Computed values

When Fe₄Rh₂O₉ (iron rhodium oxide) (space group P3̄c1, no. 165) is calculated with DFT-HSE06, the calculated Eg (direct) is 2.24 eV. When Cr2Bi3 (space group P-3m1) is calculated with r²SCAN+rVV10, the V/N is 27 Å³/atom. We ran DFT-r2SCAN on Zn₃O₂ (zinc oxide) (space group P4̄m2, no. 115) and found that its ΔHf is -1.1 eV per atom. When CaB₂O₄ (space group P2₁/c, no. 14) is calculated with DD-r²SCANH, the calculated energy band gap is 10.4 eV. When V12Ni3Ga4N4S (space group R3) is calculated with DFT-r2SCAN, the net spin moment is 0.0 Bohr magnetons per atom. We ran r²SCAN+rVV10 on PdTe₄ (palladium telluride) (space group Pmna, no. 53) and found that its mass density is 7.29 g/cc, its formation energy ΔEcp relative to the most competing phases is 69 meV per atom, its cohesive energy is 3.03 eV per atom and its Fermi-level density of states is 0.38 per eV per atom. When LiAl₂O₃F (space group R3̄m, no. 166) is calculated with DFT-r2SCAN, the V/N is 9 Å³/atom. When the Sr-Mg-In compound SrMg₃In (space group Fm3̄m, no. 225) is calculated with DFT-r2SCAN, the net spin moment is 0.0 Bohr magnetons per atom.